Simulation summary

- La₂Ru₂In (Immm): r²SCAN Ru quadrupolar coupling constant CQ (absolute value) 11.0 MHz, highest NQR transition frequency for Ru 3.21 MHz, electric field gradient (EFG) Vzz at indium nuclei 16.2 ×10²¹ V/m², (Vxx − Vyy)/Vzz at the In site 0.49, In quadrupolar coupling constant CQ (absolute value) 303 MHz, highest NQR transition frequency for In 49.5 MHz
- ScZrAu₂Ga₂ (P6̄m2): r²SCAN Zr quadrupolar coupling constant CQ (absolute value) 21.0 MHz, highest NQR transition frequency for Zr 6.29 MHz, electric field gradient (EFG) Vzz at gallium nuclei 5.53 ×10²¹ V/m², (Vxx − Vyy)/Vzz at the Ga site 0.00, Ga quadrupolar coupling constant CQ (absolute value) 22.9 MHz, highest NQR transition frequency for Ga 11.4 MHz
- Na2Al2Se3S (C2): r2SCAN+rVV10 Al quadrupolar coupling constant CQ (absolute value) 4.58 MHz, highest NQR transition frequency for Al 1.34 MHz, electric field gradient (EFG) Vzz at sulfur nuclei 6.34 ×10²¹ V/m², (Vxx − Vyy)/Vzz at the S site 0.84, S quadrupolar coupling constant CQ (absolute value) 10.6 MHz, highest NQR transition frequency for S 5.92 MHz
- Ni2ZrGe (Cmcm): r²SCAN Zr quadrupolar coupling constant CQ (absolute value) 14.4 MHz, highest NQR transition frequency for Zr 3.88 MHz, electric field gradient (EFG) Vzz at germanium nuclei 3.79 ×10²¹ V/m², (Vxx − Vyy)/Vzz at the Ge site 0.29, Ge quadrupolar coupling constant CQ (absolute value) 17.9 MHz, highest NQR transition frequency for Ge 2.97 MHz
- ZrMnC (P6̄2m): r²SCAN Mn quadrupolar coupling constant CQ (absolute value) 6.69 MHz, highest NQR transition frequency for Mn 1.89 MHz
- CsNaMnBr₄ (P2₁/m): r2SCAN+U+rVV10 Na quadrupolar coupling constant CQ (absolute value) 1.63 MHz, highest NQR transition frequency for Na 0.842 MHz, electric field gradient (EFG) Vzz at manganese nuclei 1.68 ×10²¹ V/m², (Vxx − Vyy)/Vzz at the Mn site 0.58, Mn quadrupolar coupling constant CQ (absolute value) 13.4 MHz, highest NQR transition frequency for Mn 3.79 MHz
- SrNbP (P4/nmm): r2SCAN+rVV10 Nb quadrupolar coupling constant CQ (absolute value) 24.3 MHz, highest NQR transition frequency for Nb 4.06 MHz, electric field gradient (EFG) Vzz at phosphorus nuclei -1.14 ×10²¹ V/m², (Vxx − Vyy)/Vzz at the P site 0.00
- RbLaMgBr₆ (P3̄1c): r2SCAN+rVV10 La quadrupolar coupling constant CQ (absolute value) 16.4 MHz, highest NQR transition frequency for La 3.52 MHz, electric field gradient (EFG) Vzz at magnesium nuclei -0.168 ×10²¹ V/m², (Vxx − Vyy)/Vzz at the Mg site 0.00, Mg quadrupolar coupling constant CQ (absolute value) 0.810 MHz, highest NQR transition frequency for Mg 0.243 MHz
- V2MoCr (R-3m): r²SCAN Mo quadrupolar coupling constant CQ (absolute value) 1.41 MHz, highest NQR transition frequency for Mo 0.423 MHz, electric field gradient (EFG) Vzz at chromium nuclei 0.21 ×10²¹ V/m², (Vxx − Vyy)/Vzz at the Cr site 0.00, Cr quadrupolar coupling constant CQ (absolute value) 0.746 MHz, highest NQR transition frequency for Cr 0.373 MHz
- Ca₂Au₄Zn₃Ge (P4̄m2): r²SCAN Ge quadrupolar coupling constant CQ (absolute value) 16.1 MHz, highest NQR transition frequency for Ge 2.68 MHz
- C₁₄H₁₃N₃OS (P1̄): r2SCAN+rVV10 S quadrupolar coupling constant CQ (absolute value) 34.0 MHz, highest NQR transition frequency for S 18.5 MHz
- ZnAl₂Se₃S (P1): r²SCAN S quadrupolar coupling constant CQ (absolute value) 13.7 MHz, highest NQR transition frequency for S 6.87 MHz
- Mg₃Ni₂Pd (P4/mmm): r²SCAN Pd quadrupolar coupling constant CQ (absolute value) 8.66 MHz, highest NQR transition frequency for Pd 2.60 MHz
- Sr₂Ca₄As₃F₂ (I4/mmm): r²SCAN Ca quadrupolar coupling constant CQ (absolute value) 1.64 MHz, highest NQR transition frequency for Ca 0.351 MHz, electric field gradient (EFG) Vzz at fluorine nuclei -2.55 ×10²¹ V/m², (Vxx − Vyy)/Vzz at the F site 0.00
- HfZrTiPd₄As₄ (Pm): r²SCAN Zr quadrupolar coupling constant CQ (absolute value) 12.5 MHz, highest NQR transition frequency for Zr 3.70 MHz, electric field gradient (EFG) Vzz at titanium nuclei -1.63 ×10²¹ V/m², (Vxx − Vyy)/Vzz at the Ti site 0.31, Ti quadrupolar coupling constant CQ (absolute value) 9.73 MHz, highest NQR transition frequency for Ti 2.06 MHz
- RbNa2Ge2Br7 (Imm2): r2SCAN+rVV10 Na quadrupolar coupling constant CQ (absolute value) 1.01 MHz, highest NQR transition frequency for Na 0.577 MHz, electric field gradient (EFG) Vzz at germanium nuclei -4.76 ×10²¹ V/m², (Vxx − Vyy)/Vzz at the Ge site 0.32, Ge quadrupolar coupling constant CQ (absolute value) 22.5 MHz, highest NQR transition frequency for Ge 3.72 MHz